When MgZn6O7 (R3, no. 146) is calculated with HSE06, the calculated widest DOS gap near the Fermi level EF is 2.767 eV and the calculated energy separation between the highest filled and lowest empty states is 2.767 eV.